Compound, Symmetry, Case, Method, Remark, Result
Bi3AsSe6, -, "sheet, +2.4% uniaxial strain along a shortest lattice vector", PBE, -, electron effective mass m* 0.12 m₀
PtPdCo2Ge4, Pm, -, PW91, -, average DOS within approximately ±0.2 eV of the Fermi level 0.331 states/eV per atom
buetschliite (K2CaC2O6), -, (0001) in-plane biaxial strain of -1.5%, PBE+D3, doubtful, harmonic mean of the directional hole effective masses 2.219 m₀
AgCo2Ni intermetallic, Pmm2, -, r2SCAN, -, net spin moment 1.11 Bohr magnetons per atom
scandium gallium aluminum nitride (ScGaAl2N4), Pm, -, r2SCAN, -, average distance from the Sc site to its 4 nearest neighbors 2.058 Å
cobalt nickel tin silicide (CoNiSnSi), P4mm, (001) in-plane biaxial strain of -0.5%, r2SCAN, -, average electron speed at the Fermi level 3.573 10⁵ m/s; elastic strain energy 0.469 meV per atom; average in-plane stress (tensile positive) -0.936 GPa
tungsten molybdenum sulfide (WMoS4), Pm, -, LDA, doubtful, electron effective mass m* 0.59 m₀
Hf2SnSiO8, Immm, -, PBEsol, -, electron effective mass m* 0.37 m₀
barium calcium titanium oxide (BaCaTi2O6), P4/mmm, under uniaxial strain of +2% in the [001] direction, PET-OMAD-S (machine-learned potential), -, elastic strain energy 3.731 meV per atom; uniaxial tensile stress (negative in compression) 4.899 GPa
sodium lithium carbide (NaLiC2), Imm2, -, r²SCAN+D3(BJ), -, calculated band gap 3.76 eV
Fe2Co3Pt3, P-4m2, -, PBE, -, formation energy per atom -0.14 eV per atom
Ta2Co3Ag intermetallic, R-3m, -, PBE, -, average DOS within approximately ±0.2 eV of the Fermi level 1.279 states/eV per atom
tantalum niobium nitride (TaNbN2), Imm2, -, PET-MAD-S 1.6 (machine-learned potential), -, energy per atom referenced to the P-6m2-ordered phase with 25% unlike pairs -2.931 meV per atom
Sc2Ge2S5, -, two-dimensional structure, HSE06, -, E_vac − E_CBM 4.83 eV
HgZn2Sn3P6, P-4m2, -3% biaxial strain in the (001) plane, PBE, -, unit cell dimension a 3.963 Å; c 17.92 Å; volumetric mass density 5.152 g/cm3; avg. NN distance rNN 2.455 Å; shortest Sn–X distance (X in the first shell) 2.524 Å; largest Sn–ligand distance in the first coordination shell 2.534 Å
Si2CO6, C2, under uniaxial strain of -1.2% in the [010] direction, GW (G0W0@PBE), -, calculated lowest direct band-gap energy E_dir 9.639 eV
PdSTe, P3m1, -, PBE+D3(BJ), -, volume per atom 19.8 Å3/atom
Ga3AsSb2, Imm2, under uniaxial strain of -0.8% in the [100] direction, PBE, -, unit cell dimension a 4.257 Å; unit-cell edge length b 12.86 Å; c 6.068 Å; volumetric mass density 5.276 g/cm3; avg. NN distance rNN 2.558 Å; shortest Ga–X distance (X in the first shell) 2.495 Å
ScTeCl, -, "two-dimensional structure, uniaxial strain of +1% parallel to the shortest primitive vector", HSEsol, -, E_vac − E_CBM 4.66 eV
PdPtGeSi, Pm, (001) in-plane biaxial strain of -2%, PBEsol, -, calculated band gap 0.00 eV
SiO2, Imma, "+1.6% biaxial strain in the (100) plane, other dimensions held", PBE, -, avg. NN distance rNN 1.633 Å; shortest O–X distance (X in the first shell) 1.631 Å; largest O–ligand distance in the first coordination shell 1.636 Å
ScGaO3, R3c, on the lattice of ScAlO3, MACE-MPA-0 (machine-learned potential), -, "c44 87.09 GPa; VRH Poisson's ratio 0.347; speed of sound (longitudinal, polycrystalline) 8.161 km/s; transverse elastic wave velocity in the polycrystal 3.953 km/s; Debye temperature (elastic) 613.5 K"
gallium aluminum arsenide (Ga5AlAs6), Pm, -, PBEsol, -, electron effective mass m* 0.04 m₀
aluminum gallium oxide (AlGaO3), Cm, -, SevenNet-0 (machine-learned potential), -, volume per atom 14.2 Å3/atom